First-principles data

We ran DFT (r2SCAN) on pre-perovskite PbTiO3 (I4/m) (at 20 GPa) and found that its hole mass (harmonic mean over directions) is 0.807 m_e.
When Be3HgTe4 (P-43m, No. 215) is calculated with DFT-PBEsol, the hole mass (harmonic mean over directions) is 0.260 m_e, the shear modulus (Hill average) is 28.37 GPa, the Young's modulus (Hill average) is 72.68 GPa, the elastic constant C11 is 82.77 GPa and the elastic constant C12 is 41.56 GPa.
When Sc3O4At (P4/mmm, No. 123) is calculated with hybrid DFT (HSE06), the calculated band gap is 1.88 eV.
When V4Mo3Cu (P4/mmm, No. 123) is calculated with DFT (r2SCAN), the reflectance at 589 nm is 59.46 %, the refractive index at 589 nm is 3.579, the extinction coefficient at 589 nm is 3.788, the refractive index at 193 nm is 0.869 and the extinction coefficient at 193 nm is 2.745.
We ran EV93 on double perovskite Ba2MgMoO6 (remark: doubtful) and found that its hole mass (harmonic mean over directions) is 1.896 m_e.
When Ge3NbO8 (Cmmm) (on the lattice of Hf3NbO8) is calculated with PBEsol+DMFT, the largest lasting moment of a d shell in the paramagnet is 0.118 μB, the largest instantaneous moment of a d shell is 1.376 μB and the mass enhancement of the quasiparticles is 1.056.
When Ag2SbAsSe4 (Imma, No. 74) is calculated with DFT-PBEsol, the density of states within about 0.4 eV of the Fermi level is 0.194 states/eV per atom.
We ran DFT-PBEsol on NbW5Mo (Fmm2, No. 42) (-2% biaxial strain in the (010) plane) and found that its volume is 15.5 Å³ per atom.
When SrHOI (C2/m, No. 12) is calculated with hybrid DFT (HSE06), the calculated smallest direct gap is 4.921 eV.
When FeBi3O7 (C2221, No. 20) is calculated with rMS-RPBEl (remark: not the ground state), the formation energy is -0.92 eV per atom.
When Ag2CuAl4 (R3m, No. 160) (-2% biaxial strain in the (0001) plane) is calculated with DFT (r2SCAN), the energy relative to the unstrained cell is 7.680 meV/atom and the mean in-plane stress, positive in tension is -3.923 GPa.
We ran hybrid DFT (HSE06) on BeCdGe2As4 (I-4) and found that its calculated band gap is 1.03 eV.
We ran r2SCAN+D3(BJ) on I3F (Cmc21) and found that its mean electron effective mass is 0.41 electron masses.
We ran DFT-PBEsol on TiWMoCo5 (Amm2, No. 38) and found that its volume is 11.9 Å³ per atom.
When CaMoS4 (I41/a, No. 88) is calculated with LC-ωPBE, the calculated smallest direct gap is 6.030 eV.
Measurements on MnNb2O6 (manganocolumbite, Pbcn) find a density of 5.28 g/cm³. We ran hybrid DFT (HSE06) on manganese niobate (MnNb2O6) (P42/mnm, No. 136) and found that its density is 5.305 g/cm³, its mean distance to the nearest neighbour is 1.995 Å, its lattice constant a is 4.769 Å, its lattice constant c is 9.270 Å and its mean distance from the Mn site to its 6 nearest neighbours is 2.170 Å.
We ran hybrid DFT (HSE06) on Ti2HfMoC4 (C2/m) (-0.75% biaxial strain in the (001) plane) and found that its density of states within about 0.2 eV of the Fermi level is 0.259 states/eV per atom, its energy relative to the unstrained cell is 2.414 meV/atom and its mean in-plane stress, positive in tension is -5.090 GPa.
When AlB2N3 (Cm, No. 8) (at 1.5 GPa) is calculated with DFT (LDA), the calculated band gap is 2.03 eV.
When ScIn3AlN5 (Imm2, No. 44) (+3% biaxial strain in the (001) plane, other dimensions held) is calculated with hybrid DFT (HSE06), the calculated band gap is 1.36 eV.
We ran HSE12 on a 2D sheet of NbSe2Cl2 (+2% uniaxial strain in its plane, at right angles to a shortest lattice vector) and found that its calculated smallest direct gap is 2.403 eV and its hole mass (harmonic mean over directions) is 9.166 m_e.
We ran AM05 on Cr2Ru (Fd-3m, No. 227) and found that its calculated band gap is 0.00 eV.
When NaHg2LaP2 (P-3m1, No. 164) is calculated with AM05, the density of states within about 0.2 eV of the Fermi level is 0.311 states/eV per atom.
We ran DFT (r2SCAN) on Ta3Zr2Fe2 (C2/m, No. 12) and found that its lattice constant a is 10.56 Å, its lattice constant b is 3.131 Å, its lattice constant c is 7.843 Å, its density is 11.41 g/cm³, its mean distance to the nearest neighbour is 2.492 Å and its β of the conventional cell is 110.0 °.
When Cu2GeS2Te (Imm2, No. 44) is calculated with PET-OMAD-S (machine-learned potential), the volume is 20.3 Å³ per atom.